DFT results

At the ωB97M-V/SMD//B3LYP-D4 level, the aqueous cleavage of the Si-Si bond of SiF-Si at a corner of a ten-atom cage cut from silicon and capped with H, as on a (111) face (a cluster model of silicon) by water (helped by NH3) (3 added explicit waters, c(etchant) = 1 mol/L, along the associative path) (remark: this method missed its lab check; the change with temperature is unreliable) shows a Gibbs free energy barrier at 80 °C (largest rise from the reactants or any preceding minimum) of 61.0 kJ mol⁻¹ and a log₁₀(k_TST/s⁻¹) per bond (80 °C, [etchant] = 1 M) of 3.8.
At the DFT-HSE06 level, Al incorporated on the Zr sublattice (AlZr) in ordered Hf0.5Zr0.5O2 (#7) (overall spin moment 2 μB when the defect charge is +1, 1 μB when it is 0) (remark: the same atoms are lower as another defect; the host itself traps this carrier about as well) shows a (+/0) level relative to the valence band maximum of 0.54 eV and a (+/0) level's depth below the conduction band minimum of 5.08 eV.
At the HSE06 (relaxed in HSE06) level, the fluorine-on-oxygen substitutional defect in amorphous indium-gallium-zinc oxide (In:Ga:Zn molar ratio of 1:2:1) (O site originally coordinated by two Ga (1.95, 1.98 Å), one Zn (2.03 Å) and one In (2.16 Å)) (remark: a learned potential made the glass; not checked against measurements; one site in one model) shows a Fermi level, counted upwards from the conduction band minimum, at which the ion takes two electrons and parts into a neutral O vacancy and a distant ion (charge +1) of 0.62 eV.
At the ωB97M-V/SMD//B3LYP-D4 with no outer waters and a literature proton hydration energy level, the aqueous acid–base equilibrium [WOF(OH)2(H2O)2] ⇌ [WOF(OH)3]⁻ + H⁺ + H2O (remark: this method missed its lab check; the method's mean absolute error on like measurements is 4.1 log units) shows a negative base-10 logarithm of the acid dissociation constant at 25 °C of -0.4 and a standard molar Gibbs energy of reaction at 25 °C of -2.4 kJ mol⁻¹.